DFT results

Task: estimate the r²SCAN result for RhSbO₄ (P2₁/c).
Answer: oxygen 2p occupation number per atom 5.0 and barycentre of the filled part of the O 2p band referenced to the valence band edge E_v -5.02 eV

Task: estimate the r²SCAN result for Ti8Mo2Mn (C2/m).
Answer: titanium 3d occupation number per atom 2.9, DOS-weighted average of E − E_F over occupied Ti 3d states -1.26 eV, molybdenum 4d occupation number per atom 5.6, DOS-weighted average of E − E_F over occupied Mo 4d states -1.68 eV, manganese 3d occupation number per atom 5.5 and DOS-weighted average of E − E_F over occupied Mn 3d states -2.97 eV

Q: What does r²SCAN give for La₂Rh₄SbAs₃ (P4̄m2)?
A: The arsenic 4p occupation number per atom is 3.4 and the DOS-weighted average of E − E_F over occupied As 4p states is -4.20 eV.

Q: What does r²SCAN give for Mn₁₂SiP₃ (P1)?
A: The manganese 3d occupation number per atom is 5.7, the DOS-weighted average of E − E_F over occupied Mn 3d states is -2.71 eV, the silicon 3p occupation number per atom is 3.4, the DOS-weighted average of E − E_F over occupied Si 3p states is -3.99 eV, the phosphorus 3p occupation number per atom is 4.1 and the DOS-weighted average of E − E_F over occupied P 3p states is -5.16 eV.

Q: What does r²SCAN give for Zr₄CuInC₂ (P6̄m2)?
A: The indium 5p occupation number per atom is 2.3, the DOS-weighted average of E − E_F over occupied In 5p states is -2.27 eV, the carbon 2p occupation number per atom is 3.3 and the DOS-weighted average of E − E_F over occupied C 2p states is -3.28 eV.

Q: What does r²SCAN give for Ge₂OF₅ (C2/m)?
A: The fluorine 2p occupation number per atom is 5.6 and the barycentre of the filled part of the F 2p band referenced to the valence band edge E_v is -3.12 eV.

Q: What does r2SCAN+rVV10 give for Ba6RhSe2I3 (C2/m)?
A: The barium 5p occupation number per atom is 6.0, the DOS-weighted average of E − E_F over occupied Ba 5p states is -14.76 eV, the rhodium 4d occupation number per atom is 9.0, the DOS-weighted average of E − E_F over occupied Rh 4d states is -2.19 eV, the selenium 4p occupation number per atom is 5.4 and the DOS-weighted average of E − E_F over occupied Se 4p states is -3.83 eV.

Q: What does r²SCAN give for Ga₃Sn (Fm3̄m)?
A: The gallium 4s occupation number per atom is 1.4, the DOS-weighted average of E − E_F over occupied Ga 4s states is -5.02 eV, the gallium 4p occupation number per atom is 1.7, the DOS-weighted average of E − E_F over occupied Ga 4p states is -4.26 eV, the tin 5s occupation number per atom is 1.4 and the DOS-weighted average of E − E_F over occupied Sn 5s states is -6.54 eV.